Calculated properties

With DD-PBE0 on HSE06 geometries, we obtain for La on Hf's site next to W on Hf's site in monoclinic HfO2 (space group P21/c) (charge +2, spin 1/2, about C1 symmetry, nucleus: O with 3 Hf at 2.04 to 2.14 Å, 2.83 Å from the atom with the most spin) an a_iso(¹⁷O) of -2.55 MHz, a ¹⁷O anisotropic HFCC A_aniso (A∥ = A_iso + 2A_aniso) of -2.96 MHz and a Voronoi atomic spin population ρ of 0.016 electrons.
With r2SCAN + one-dimensional multiphonon theory with HSE06 coupling, we obtain for the vacancy-carbon pair (Vac_Al–C_N) in 2H-AlN (total spin moment of 0 μB in the 0 charge state and 1 μB in the -1 charge state, with a metastable structure in the 0 charge state) (remark: one charge is never the lowest (negative U); the same atoms are lower as another defect; a lower electronic state was found; other routes probably dominate; such values missed their lab check badly, and real capture can be far faster) a direct nonradiative multiphonon hole capture cross section at T = 300 K, initial charge state -1 of 2.2e-15 cm².
With r2SCAN+rVV10//rev-vdW-DF2, we obtain for the reaction SiH2I2* → SiHI2* + H* on Ni-terminated δ-Ni2Si(100) (axes b < a < c) precovered with 13.4 Si per nm² (1.05 nm² cell) (remark: not checked against measurements; the surface itself rearranges) an energy change of the surface reaction, each species adsorbed on its own of -1.94 eV.
With rev-vdW-DF2, we obtain for the reaction CH3* → CH2* + H* on Ni/Si-terminated NiSi(111) precovered with 5.2 CH3 per nm² (1.16 nm² cell) (remark: this method missed its lab check on clean surfaces' barriers; the layer rearranges into a higher form than its reference, and a lower one may exist) an activation energy of the reverse reaction from the separately adsorbed products of 0.41 eV.
With HSE06 on r2SCAN geometries, we obtain for an H atom (neighbours Ga at 1.59 Å (which has 4 O), Ga at 2.11 Å (4 O); nearest O at 2.52 and 2.62 Å) at an O vacancy holding two H (charge +2; as one H on metal and a hydroxyl; the missing O was bonded to 2 Ga and 1 Zn; nearest metals Ga at 1.9 Å, Ga at 1.9 Å, Ga at 2.9 Å, Zn at 3.0 Å and Zn at 3.3 Å) in amorphous Ga-Zn-O with Ga:Zn = 1:2 (remark: such values missed their lab check, which had only other elements; a learned potential made the glass) a ²H quadrupolar coupling constant (C_Q) of 0.083 MHz and a quadrupolar asymmetry of 0.06.
With PBE0-D3(BJ)/SMD//B3LYP-D4, we obtain for the aqueous reaction H2O + C6H16OSi4 (SMILES O[Si]12C[SiH]3C[SiH](C[SiH](C3)C1)C2) → C6H18O2Si4 (SMILES C[SiH]1C[SiH]2C[SiH](C1)C[Si](O)(O)C2) (undissociated molecules at 1 mol/L in pure water, no explicit solvent) (remark: checked against only a few measurements) a reaction free energy at 25 °C of -53.9 kJ/mol.
With HSE06 on r2SCAN geometries, we obtain for an O atom (bonded to 2 In and 1 Ga; 3.59 Å from the defect) at an O vacancy (charge +2; the missing O was bonded to 2 In and 1 Ga; nearest metals Ga at 2.0 Å, In at 2.1 Å, In at 2.5 Å, In at 3.0 Å and In at 3.2 Å) in amorphous In-Ga-O with In:Ga = 1:2 (remark: such values missed their lab check; a learned potential made the glass) a ¹⁷O C_Q of 5.42 MHz.
Calculations on an N atom (in C10H26MoN3O; bonded to C and Mo) of the adsorbed product of the step O-Mo(NtBu)2(NMe2)* + H2O → O-Mo(NtBu)(NHtBu)(NMe2)(OH)* (earlier: Mo(NtBu)2(NMe2)2 binds at O-H and loses NMe2 as HNMe2) on α-cristobalite SiO2(101) with 4.9 single silanols per nm² (coverage 0.61 per nm²) with PBEsol ΔSCF on r2SCAN+rVV10 geometries (remark: not checked against measurements; the product may have lower forms) yield a core-level N 1s binding-energy shift (relative to N bonded to C and Mo in gaseous Mo(NtBu)2(NMe2)2) of 1.59 eV.
With r²SCAN, we obtain for an O atom (bonded to 3 Ga; to 1 In and 3 Ga without the defect; 2.79 Å from the defect) at an O vacancy holding two H (charge +2; as one H on metal and a hydroxyl; the missing O was bonded to 3 Ga; nearest metals Ga at 1.8 Å, Ga at 2.1 Å, Ga at 2.1 Å, Ga at 3.1 Å and Ga at 3.6 Å) in amorphous In-Ga-O with In:Ga = 1:5 (remark: such values missed their lab check; a learned potential made the glass) a ¹⁷O C_Q of 5.54 MHz and a quadrupolar asymmetry of 0.14.
With HSE, we obtain for H_i near the o-Hf0.5Zr0.5O2(100)/a-SiO2 interface (z = 6.4 Å into a-SiO2 (z = 0 at interface 1), nearest bonded atoms 1 O at q = +1 and 1 Si at q = -1) (remark: one site in one model) an integrated spin density in charge state +1 of 0.00 μB, a length of the shortest bond formed by the H atom, with O, charge state +1 of 0.974 Å and a net atomic charge on the H atom from IAO population analysis, charge state +1 of 0.45 e.
With PBE0-D3(BJ) on r2SCAN+rVV10 geometries, we obtain for the reaction Zr-O + H2S → Zr-SH + H-O of one molecule with one Zr-O bond in amorphous ZrO2 (at one 2.04 Å bond picked as typical, with the attacked Zr bonded to 6 O, and the leaving O to 3 Zr at angles of 106° and 142° to the bond) (remark: a learned potential made the glass; the attacked bond doesn't fully break) a theoretical HOMO–LUMO gap of the transition-state cell at Γ of 5.34 eV and a theoretical zone-centre energy gap of the cell at the product geometry of 5.08 eV.
With binary-encounter-Bethe (BEB) theory on Hartree-Fock orbitals with an ωB97M-V threshold, we obtain for gaseous InMe2(SiMe3) (name: dimethyl(trimethylsilyl)indium) (remark: this method missed its lab check) a peak electron-impact total ionization cross section (TICS) of 22.5 Å².
Calculations on the reaction PbH* + F* + H2(g) → PbH2* + HF(g) at a top Pb atom (originally bonded to 7 F) on (111) surface of β-PbF2 (surface area of 1.35 nm² per cell) with r2SCAN+rVV10 (remark: not checked against measurements; a state may be metastable; may include a rearrangement of the surface) yield a ΔE_uptake of the ligand of 1.57 eV.
With r2SCAN+rVV10 on rev-vdW-DF2 geometries, we obtain for an ordered monolayer of the phosphonic acid C12H24F3O3P (R-PO(OH)2 → RPO3H* + ½ H2, R = 12,12,12-trifluorododecyl) on bare Ni(111) (3.21 molecules per nm², 1 per cell) (remark: not checked against measurements) a per-molecule reaction energy ΔEr (from the uncoated surface and gaseous reactant, ΔEr < 0 favorable) of -2.82 eV and a bare-substrate work function of 5.02 eV.
Calculations on gaseous SnCl3(OSiMe3) (name: trichloro(trimethylsiloxo)tin) with binary-encounter-Bethe (BEB) theory on G0W0 levels//ωB97X-D3(BJ) (remark: not checked against measurements) yield a total ionization cross section at an incident electron energy of 12 eV of 0.225 Å², a total ionization cross section at an incident electron energy of 15 eV of 2.97 Å², a total ionization cross section at an incident electron energy of 20 eV of 9.67 Å², a total ionization cross section at an incident electron energy of 30 eV of 18.8 Å², a total ionization cross section at an incident electron energy of 50 eV of 26.0 Å² and a total ionization cross section at an incident electron energy of 70 eV of 27.3 Å².
With DD-RSH-CAM, we obtain for Ba on In's site in InAl3As4 (space group P-43m) (an ordered alloy) (remark: a charge may not be stable; this method missed its lab check) a (2+/+) thermodynamic transition level above the valence band edge of 0.13 eV and a (2+/+) thermodynamic transition level below the conduction band edge of 2.13 eV.
With HSE, we obtain for N on O's site next to Si on Ga's site in InGaZnO4 (space group P2/m) (with its cations ordered, on the O site with 2 Ga + 2 Zn neighbours at a mean 2.03 Å, net spin 0 μB at charge +2 and 1 μB at charge +1, in a metastable form at charge +2) a (2+/+) thermodynamic transition level above the valence band edge of 0.07 eV and a (2+/+) thermodynamic transition level below the conduction band edge of 2.95 eV.
With RPBE ΔSCF on r2SCAN+rVV10 geometries, we obtain for an N atom (bonded to 2 C and Hf, and to Ir of the surface; one of 2 alike) of intact adsorbed Hf(NEtMe)4 on bare Ir(111) (coverage 0.63 per nm²) (remark: its lab check passed, but had no case like this) a N 1s core-level binding energy (CLBE, Fermi-level reference, aligned to one measured peak) of 397.95 eV.
Calculations on Mg on Ga's site next to N on O's site in beta-Ga2O3 (space group C2/m) (charge 0, on the O site with 3 Ga at 1.84 to 1.94 Å and the Ga site with 6 O at 1.94 to 2.07 Å, atom: N with 1 O at 1.57 Å, 2 Ga at 1.93 Å and 1 Mg at 2.12 Å, part of the defect) with PBEsol ΔSCF on r2SCAN geometries (remark: such values missed their lab check) yield a N 1s binding energy minus that of nitrogen substituting for oxygen in charge state -1 of 3.01 eV.
Calculations on polar orthorhombic (Pca21) HfO2 with Sr on 6.25% of the cation sites and Mo on 6.25% of the cation sites (stress-free, one quasi-random Hf28Sr2Mo2O64 cell, uniform polarization reversal with the polar and spacer layers swapping roles) with HSE06 on r2SCAN+rVV10 geometries (remark: not checked against measurements) yield a polarization reversal barrier of 23.0 meV per formula unit.
With ωB97M-V/SMD//B3LYP-D4 with no outer waters, we obtain for [Hf(C6H5O)(OH)3(H2O)2](aq) (distorted octahedral, singlet, ligand bound by 1 phenolic O; ligand, in any protonation state: phenolate) a WBI(Hf–O), ligand phenolic group of 0.66, a lowest Hf–OH Wiberg bond index of 0.78, a Hf–OH Wiberg bond order (highest value) of 0.83, a smallest Hf–O(water) Wiberg bond index (WBI) of 0.28 and a highest Wiberg bond index (WBI) between Hf and a coordinated water molecule of 0.30.
With r²SCAN, we obtain for S substituting for Cu at the (211) twin boundary in θ-CuAl2 (substituting for Cu 3.5 Å from the boundary plane, one solute atom per 0.74 nm²) (remark: not checked against measurements) a segregation energy from its most stable form, off the lattice sites beside an empty Cu site, in bulk CuAl2 (negative if bound) of 0.52 eV.
Calculations on a chlorine interstitial defect (Cl_i) in TiC (space group Fm-3m, #225) (a further low-energy defect structure, host C dislodged to an off-lattice position by Cl taking its site, 6 Ti and 5 C around the Cl atom, which lies 0.05 Å from the closest ideal C site) with r²SCAN yield a Cl Bader charge of -0.85 e and a V_Bader(Cl) of 15.3 Å^3.
With rev-vdW-DF2, we obtain for CO2 on the (321) surface of molybdenum precovered with 9.0 CO species per nm² (in-plane cell area 1.11 nm²) (remark: the layer rearranges into a higher form than its reference, and a lower one may exist; the layer has a lower arrangement that the search missed; the search may have missed a lower arrangement of the layer) a net atoms-in-molecules (AIM) charge of the adsorbate of -1.21 e, a ΔΦ_ads of 0.15 eV and a wavenumber of the stiffest harmonic adsorbate mode of 1277 cm^-1.